Formula	Symmetry	Case	Theory	Remark	Result
pristine (111) facet of Al	-	ordered monolayer of the carboxylic acid C9H18O2 (R-COOH → RCOO* + ½ H2, R = octyl), 4.84 molecules per nm², 1 per cell	rev-vdW-DF2	not checked against measurements; a thicker slab binds a little more weakly	energy of reaction per attached molecule starting from the unfunctionalised substrate and the gas (negative if downhill) -2.33 eV; monolayer formation energy per unit area from the uncoated surface and the gas (negative if favourable) -11.3 eV/nm²
interstitial S atom beneath the Mo(111) surface	-	1.9 S atoms/nm², most stable site 2.15 to 4.3 Å deep	rev-vdW-DF2	this method missed its lab check on pure metals; metastable, as a structure with a displaced host atom lies over 1 eV lower	energy change on absorbing S from H$_{2}$S(g) and releasing H$_{2}$(g) (negative if energetically favourable) 3.20 eV; energy with respect to surface-adsorbed S 5.99 eV
SiCl$_{3}$CH$_{3}$ on a C54 TiSi$_{2}$(131) surface terminated by both Si and Ti atoms (indexed with a < b < c)	-	-	detailed balance with unit sticking on optB88-vdW//rev-vdW-DF2	the same calculation in rev-vdW-DF2 missed its lab check on binding energies	log10(k$_{des}$/s⁻¹) at 200 °C 5.8; log10(k$_{des}$/s⁻¹) at 300 °C 7.5; log10(k$_{des}$/s⁻¹) at 400 °C 8.7
amorphous In-Ga-Zn-O (In:Ga:Zn = 2:1:2)	-	Zn atom (bonded to 4 O; 3.79 Å from the defect) at an O vacancy (charge 0; the missing O was bonded to 1 In, 1 Ga and 1 Zn; nearest metals Ga at 1.7 Å, Zn at 1.8 Å, Zn at 2.6 Å, In at 2.9 Å and Ga at 3.7 Å)	LAK on r²SCAN geometries	such values missed their lab check; a learned potential made the glass	C_Q (e²qQ/h) of ⁶⁷Zn 23.5 MHz
ferroelectric orthorhombic HfO$_{2}$	-	Ti-H pair (Ti$_{\mathrm{Hf}}$–H$_{\mathrm{i}}$), in its lowest form at each charge	DD-r²SCAN	the supercell may bias an open shell's anisotropy; not checked against measurements	minimum principal component of the elastic dipole tensor for q = 0 (positive = expansive) -3.4 eV; intermediate eigenvalue of the elastic dipole tensor in charge state 0 (positive for lattice expansion) -0.2 eV; largest principal value of the elastic dipole tensor in charge state 0 (positive for lattice expansion) 2.4 eV
4H-SiC	-	B-vacancy pair (BSi–VSi), in its lowest form at each charge	r²SCAN	the spin is unsure; the pair may not be bound; not checked against measurements	ε(-/2-) − E$_{v}$ 1.38 eV; shift per unit pressure of the (-1/-2) defect level measured from the valence band edge, E$_{T}$ − E$_{V}$ -2 meV/GPa; pressure coefficient of the energy separation from the (-1/-2) level up to the CBM 5 meV/GPa
Si-doped AlSb (F-43m, 2.7×10²⁰ cm⁻³, 1.56% of Al sites substituted)	-	periodic array of neutral dopants, at the undoped r2SCAN+rVV10 lattice, no spin-orbit coupling	TASK on r²SCAN geometries	not checked against measurements	doping-induced valence band edge shift (aligned at the host cores) -0.009 eV; Bloch character retained by the valence band edge 100 %; fraction of the valence band edge state on silicon 0.2 %; valence-band-edge spin splitting ΔE$_{v}$ (minority − majority) 0.005 eV
*SiHCl$_{2}$ → *SiHCl + *Cl on t-MoSi$_{2}$(112) (tetragonal phase, Si-terminated)	-	-	harmonic transition-state theory on optB88-vdW//rev-vdW-DF2	the same calculation in rev-vdW-DF2 missed its lab check on barriers; no saddle, as the path falls straight to the products	log10 of the forward rate constant in s⁻¹ at 200 °C 8.4; log10 of the forward rate constant in s⁻¹ at 300 °C 9.1; log10 of the forward rate constant in s⁻¹ at 400 °C 9.5; log10 of the backward rate constant in site⁻¹ s⁻¹ at 300 °C and unit coverages 6.5
InGaZnO4	P2/m	Si on Ga's site next to a vacancy of In, with its cations ordered, on the In site with 6 O neighbours at a mean 2.19 Å, net spin 2 μB at charge 0 and 1 μB at charge -1	HSE06	one charge is never the lowest (negative U); the same atoms are lower as another defect; from an extrapolated curve; such values missed their lab check	reorganization energy in charge state 0, from the optimized geometry of charge state -1 1.03 eV; Huang–Rhys factor for lattice relaxation after the charge-state change -1 → 0, evaluated in charge state 0 31
reaction ZrCp2Cl2* → Zr(cyclo[CCHCHCHCH])CpCl2* + H* on Si-terminated ZrSi2(021) (axes c < a < b)	-	-	RPBE//rev-vdW-DF2	this method puts whole depositions too far uphill	ΔE$_{rxn}$ (species adsorbed separately) -0.77 eV
gaseous IrCp(CO)(py)	-	name: carbonyl(cyclopentadienyl)(pyridine)iridium	G0W0@ωB97X-D3(BJ)//ωB97X-D3(BJ)	not checked against measurements	ionisation energy of occupied level 19, counted from the highest, degenerate levels grouped 17.3 eV; ionisation energy of occupied level 20, counted from the highest, degenerate levels grouped 17.6 eV; ionisation energy of occupied level 21, counted from the highest, degenerate levels grouped 17.7 eV; ionisation energy of occupied level 22, counted from the highest, degenerate levels grouped 18.4 eV; ionisation energy of occupied level 23, counted from the highest, degenerate levels grouped 21.1 eV; ionisation energy of occupied level 24, counted from the highest, degenerate levels grouped 22.3 eV
reaction Sc(MeCp)* → Sc* + (MeCp)* on Sc/Si-terminated ScSi(010) (axes c < a < b)	-	-	RPBE//rev-vdW-DF2	this method puts whole depositions too far uphill	ΔE$_{rxn}$ (species adsorbed separately) 0.86 eV